Simulation summary

monoclinic sodium tetrafluoroaluminate (#5) was studied in r²SCAN, where its net spin moment equals 0.00 μ_B/atom. cubic LiRhAl2 (#225) was studied in GGA-PBEsol, where its enthalpy of formation equals -0.70 eV atom⁻¹. Within r²SCAN, rhombohedral Ca2GaSiC6 (#160) is found to have a net spin moment of 0.00 μ_B/atom. orthorhombic BaRh (#63) was studied in r²SCAN, where its ρ_calc equals 6.54 g/cm3, its energy relative to competing phases equals 7 meV per atom, its cohesive energy of the solid equals 3.94 eV atom⁻¹ and its density of states at the Fermi energy equals 0.62 per eV per atom. monoclinic lead hexafluorozirconate (#13) was studied in r2SCAN+rVV10, where its ε(0) equals 17.6. orthorhombic Y2Ru3Si5 (#72) was studied in PBEsol, Reuss's bound at 300 K, where its Reuss lower bound on the bulk modulus at T = 300 K from GGA-PBEsol equals 163.9 GPa. tetragonal ThFe2Si2 (#139) was studied in r2SCAN, for the best-conducting or the mean polarisation, where its E_pl of the lowest plasmon mode (best-conducting or average polarization) equals 16.47 eV. HfTiIr2As2 (R3m) was studied in r2SCAN+rVV10, where its ρ_calc equals 11.78 g/cm3, its energy relative to competing phases equals 11 meV per atom and its cohesive energy of the solid equals 6.44 eV atom⁻¹. tetragonal YbRu2P2 (#139) was studied in GGA-PBEsol, where its resistivity anisotropy ρ_max/ρ_min equals 1.99, its phonon-limited resistivity along the most conductive direction at 300 K equals 7.05 micro-ohm cm, its 300 K nanowire resistivity for a square cross section 8 nm on a side equals 17.2 micro-ohm cm, its Drude scattering time τ at 300 K equals 30.5 fs, its plasma frequency (PBEsol) equals 3.90 eV and its phonon-limited electrical resistivity at 77 K from the Ziman formula equals 1.30 micro-ohm cm. tetragonal VMo2P (#121) was studied in r2SCAN, from the Fermi surface, where its mean intraband plasma frequency equals 2.22 eV. Within r²SCAN, tetragonal LaYBe4C4 (#123) is found to have an enthalpy of formation of -0.20 eV atom⁻¹. triclinic Hg2HfCl6 (#2) was studied in rev-vdW-DF2, where its enthalpy of formation equals -1.37 eV atom⁻¹.